DFT results

Formula  Space group  System  experiment  Theory  Work function φ [eV]
Sc2AlB2  Cmmm  (061) surface  -  r2SCAN meta-GGA  3.66
Hf2Ni2Si3  C2/m  (201) surface, non-spin-polarized  -  r2SCAN meta-GGA  4.52
ReRu3  P6_3/mmc  (30-31) surface  -  r2SCAN meta-GGA  4.84
V5P3  P6_3/mcm  (10-10) surface  -  r2SCAN meta-GGA  4.59
MnAu  P4/mmm  (112) surface  -  r2SCAN meta-GGA  4.14
L12 Cu3Al  Pm-3m  (110) surface  -  r2SCAN meta-GGA  4.57
Th3Au  Cmcm  (041) surface  -  r2SCAN+rVV10  3.31
ε-dititanium nitride  P4_2/mnm  (101) surface  -  r2SCAN meta-GGA  3.03
GdZnGa  P6_3/mmc  (10-12) surface  -  r2SCAN meta-GGA  3.60
MgIrIn5  P4/mmm  (113) surface  -  r2SCAN meta-GGA  3.80
Nb3P  Pm-3n  (210) surface  -  r2SCAN meta-GGA  4.16
Th2Rh2Cd  P4/mbm  (310) surface  -  r2SCAN+rVV10  3.63
Mg6Al7  R-3m  (10-17) surface  -  r2SCAN meta-GGA  3.82
Zr2Co  I4/mcm  (110) surface  -  r2SCAN meta-GGA  3.43
MgCu2  P63/mmc  (10-10) surface  -  r2SCAN meta-GGA  3.79
LiAu3  Pm-3m  (111) surface  -  r2SCAN meta-GGA  4.56
ZrMo7  P4/mmm  (211) surface  -  r2SCAN meta-GGA  3.72
Zr2Ir  I4/mcm  (332) surface  -  r2SCAN meta-GGA  3.84
Ba8La  I4/mmm  (001) surface  -  r2SCAN meta-GGA  2.30
HoPt  Cmcm  (101) surface  -  r2SCAN meta-GGA  3.44
L10 iron platinum  -  (102) surface  -  r2SCAN meta-GGA  4.22
YPt2In  P6_3/mmc  (11-20) surface  -  r2SCAN meta-GGA  3.97
Hg3In4S  R-3m  (01-12) surface  -  r2SCAN+rVV10  4.06
Zr6ON2  Pnnm  (102) surface  -  r2SCAN meta-GGA  2.89
BiSb2Te3  P-3m1  (0001) surface  -  r2SCAN+rVV10  4.55
Ti2CuSb3  P-4m2  (001) surface  -  r2SCAN+rVV10  4.57
PrRhIn4  Pmma  (212) surface  -  r2SCAN+rVV10  4.14
delta′-NbN  P63/mmc  (20-23) surface  NbN (phase not stated): work function = 3.92 eV  r2SCAN meta-GGA  3.48
Zr5Pb3  P6_3/mcm  (0001) surface  -  r2SCAN meta-GGA  3.32
Sc3Cu4Si4  Immm  (114) surface  -  r2SCAN meta-GGA  4.25
CaIn2Bi  P4/nmm  (001) surface  -  r2SCAN+rVV10  3.93
Hf4IrTl  P4/mmm  (001) surface  -  r2SCAN+rVV10  4.17